First-principles data

Within GW (G0W0 from HSE06), SrLa2S2F4 (I4/mmm) (+0.5% biaxial strain in the (001) plane) is found to have a calculated E_g (direct) of 3.675 eV.
Within HSE06, BaCu2O3 (Cmmm) is found to have a formation energy of -1.2 eV per atom.
Within HSE06, divanadium pentoxide (V2O5) (No. 2) (at p = 12 GPa) (remark: doubtful: the cell isn't fully relaxed) is found to have an ω_max(Γ) of the simulation cell of 1064 1/cm.
CaAu5 (No. 216) was studied in r2SCAN+rVV10, where its cell volume per atom equals 20 A^3/atom.
Within HSE03, MgTi5 (No. 187) (at p = 15 GPa) is found to have a cell volume per atom of 16 A^3/atom.
Within PBEsol, CaMg2Se3 (No. 71) is found to have a m_e* of 0.17 m₀.
LaPtSbO6 (No. 149) (-1.6% biaxial strain parallel to (0001)) was studied in PBEsol, where its lowest Γ-point phonon frequency excluding acoustic modes (imaginary reported as negative) equals 119.8 1/cm, its average high-frequency dielectric constant equals 4.910, its direction-averaged n(0) equals 2.216 and its linear birefringence (e-ray index minus o-ray index) equals -0.187.
Ag2NiAl3 (P4/mmm) was studied in optB88-vdW, where its lowest Γ-point phonon frequency excluding acoustic modes (imaginary reported as negative) equals 51.45 1/cm.